DFT results

formula	symmetry	system	method	remark	effective mass of electrons [m_e]
C2H8ClNOPb	P-1	-	r2SCAN+D3(BJ)	-	2.95
cubic SrSnO3	Pm-3m	+1.5% biaxial strain in the (111) plane	BLYP+D3(BJ)	doubtful: the gap is so narrow that the bands may be inverted	0.12
Mg4Sn3GeAs8	P1	-1% uniaxial strain along [001]	mBEEF	-	0.11
Sr4Ca2SnGeSe8	C2/m	+1.2% shear strain between [001] and [010]	r2SCAN	-	0.32
BeZn2SeTe2	P3m1	-	PBEsol	-	0.12
Ta2NbSbO10	Pm	-	rev-vdW-DF2	doubtful	1.15
C2H7N3O2	P-1	+1.2% biaxial strain in the (010) plane	HSE06+D3	-	3.20
NaRhS2	P-3m1	-	r2SCAN-L	-	0.43